DFT results

Crystal  System  Functional  Remark  Result
gas-phase reaction AlMe2(OiPr) + NH3 → AlMe(NH2)(OiPr) + CH4  -  CCSD(T)//PBE0-D3(BJ)  not checked against measurements  reaction enthalpy at 298 K -94.8 kJ/mol
gas-phase reaction Sn(iPr-amd)2 + H2O → Sn(OH)(iPr-amd) + HiPr-amd  iPr-amd: N,N'-diisopropylacetamidinato  ωB97M(2)//PBE0-D3(BJ)  not checked against measurements  reaction enthalpy at 298 K 13.3 kJ/mol
gas-phase reaction MoCp(CO)2(NO) → MoCp(CO)(NO) + CO  -  ωB97M(2)//PBE0-D3(BJ)  the same calculation in ωB97M-V missed its lab check; a ground state's spin is unsure  reaction enthalpy at 298 K 211.4 kJ/mol
the gas-phase ligand exchange CuI + AlH3 → CuH + AlH2I  -  r2SCAN-D4//ωB97X-D3(BJ)  not checked against measurements  reaction enthalpy at 298 K -0.5 kJ/mol
gas-phase addition pathway from Nb((CH₃)₃CN)(N(CH₃)₂)3 + H₂O to Nb((CH₃)₃CNH)(N(CH₃)₂)3(OH)  -  PW6B95-D3(BJ)//ωB97X-D3(BJ)  not checked against measurements  reaction enthalpy at 298 K -52.9 kJ/mol
gas-phase formation of SiHCl₂NHN(CH₃)₂ and HCl from SiHCl₃ and (CH₃)₂NNH₂ by protonolysis  -  CCSD(T)//ωB97X-D3(BJ)  -  reaction enthalpy at 298 K 11.8 kJ/mol
gas-phase reaction Ir(hfac)(CO)2 → Ir(CO)2 + hfac  hfac: hexafluoroacetylacetonate  ωB97M-V//PBE0-D3(BJ)  not checked against measurements; spin-orbit coupling is treated only roughly  reaction enthalpy at 298 K 434.6 kJ/mol
the gas-phase protolysis B(CH3)3 + HCl → BCl(CH3)2 + CH4  -  PW6B95-D3(BJ)//ωB97X-D3(BJ)  -  reaction enthalpy at 298 K -102.1 kJ/mol
gas-phase reaction RhCl(cod) + NH3 → Rh(NH2)(cod) + HCl  cod: 1,5-cyclooctadiene  CCSD(T)//PBE0-D3(BJ)  not checked against measurements  reaction enthalpy at 298 K 124.5 kJ/mol
gas-phase reaction GeCl3(OEt) → GeCl3(OH) + C2H4  -  CCSD(T)//PBE0-D3(BJ)  not checked against measurements  reaction enthalpy at 298 K 59.0 kJ/mol
gas-phase reaction Rh(allyl)3 + NH3 → Rh(allyl)2(NH2) + propene  -  PBE0-D3(BJ)  not checked against measurements  reaction enthalpy at 298 K 80.9 kJ/mol; reaction entropy at 298 K and 1 bar 36 J/(mol K)
gas-phase reaction SbH2(NEt2) → SbH2(NHEt) + C2H4  -  ωB97M(2)//PBE0-D3(BJ)  not checked against measurements  reaction enthalpy at 298 K 73.8 kJ/mol
gas-phase reaction RhCl(CO)2 → RhCl(CO) + CO  -  r2SCAN+rVV10//PBE0-D3(BJ)  not checked against measurements; spin-orbit coupling is treated only roughly  reaction enthalpy at 298 K 224.0 kJ/mol
the gas-phase abstraction Ni(dmap)2 + OH → Ni(CH3N(CH3)CH2C(CH3)O)(dmap) + H2O  dmap: 1-dimethylamino-2-propoxide  PBE0-D3(BJ)//ωB97X-D3(BJ)  the same calculation in ωB97M-V missed its lab check on transition metals' reaction enthalpies  reaction enthalpy at 298 K -147.4 kJ/mol
the gas-phase oxidative addition Ir(Me-amd)(CO) + NH3 → IrH(Me-amd)(NH2)(CO)  Me-amd: N,N'-dimethylacetamidinate  ωB97M-V//ωB97X-D3(BJ)  this method missed its lab check on transition metals' reaction enthalpies  reaction enthalpy at 298 K -123.9 kJ/mol; Gibbs energy of reaction at 100 °C and 1 bar -62.7 kJ/mol; Gibbs energy of reaction at 200 °C and 1 bar -46.4 kJ/mol; Gibbs energy of reaction at 300 °C and 1 bar -30.4 kJ/mol; Gibbs energy of reaction at 400 °C and 1 bar -14.6 kJ/mol
vapor-phase ligand metathesis of MoO₂F₂ with Al(C₂H₅)₃ giving MoO₂(C₂H₅)F and Al(C₂H₅)₂F  -  r2SCAN-D4//ωB97X-D3(BJ)  not checked against measurements  reaction enthalpy at 298 K -82.4 kJ/mol
gas-phase ligand exchange Ru(dmpd)2 + AlH3 → RuH(dmpd) + AlH2(dmpd)  dmpd: 2,4-dimethylpentadienyl  ωB97M-V//ωB97X-D3(BJ)  not checked against measurements  reaction enthalpy at 298 K 175.5 kJ/mol; Gibbs energy of reaction at 100 °C and 1 bar 147.3 kJ/mol; Gibbs energy of reaction at 200 °C and 1 bar 139.9 kJ/mol; Gibbs energy of reaction at 300 °C and 1 bar 132.4 kJ/mol; Gibbs energy of reaction at 400 °C and 1 bar 125.0 kJ/mol
gas-phase reaction Ru(dmbd)(CO)2 + Si(NH2)4 → RuH(NHSi(NH2)3)(dmbd)(CO)2  second reactant: a molecular model of an amino group; surface modeled: silicon nitride; dmbd: 2,3-dimethylbutadiene  r2SCAN-D4//ωB97X-D3(BJ)  not checked against measurements; the pair has a much lower bound form, so the molecule may stay on the site instead; the new group bends back onto the metal, which a surface may not allow; the path may end in a higher isomer of the product  reaction enthalpy at 298 K -0.5 kJ/mol
the gas-phase reaction SiH2I2 + HF → SiH2FI + HI  -  CCSD(T)//PBE0-D3(BJ)  -  reaction enthalpy at 298 K -53.6 kJ/mol
the gas-phase reaction Al(N(CH3)2)2(EtCp) → Al(N(CH3)2)2 + EtCp  -  r2SCAN-D4//PBE0-D3(BJ)  not checked against measurements  reaction enthalpy at 298 K 292.6 kJ/mol
gas-phase reaction MoO2I2 → MoO2I + I  -  rev-vdW-DF2//PBE0-D3(BJ)  not checked against measurements  reaction enthalpy at 298 K 298.9 kJ/mol
the gas-phase reaction CH3C(CH3)C(CH3)CH3 → dmbd + H2  dmbd: 2,3-dimethylbutadiene  r2SCAN-D4//PBE0-D3(BJ)  not checked against measurements  reaction enthalpy at 298 K 114.4 kJ/mol
formation of V(OH)Cl₄ from VOCl₃ and HCl via gas-phase addition  -  PW6B95-D3(BJ)//ωB97X-D3(BJ)  not checked against measurements  reaction enthalpy at 298 K 80.5 kJ/mol
gas-phase reaction CH3CH(OH)CH2NCH2 → CH3CHCHNCH2 + H2O  -  r2SCAN+rVV10//PBE0-D3(BJ)  not checked against measurements  reaction enthalpy at 298 K 41.5 kJ/mol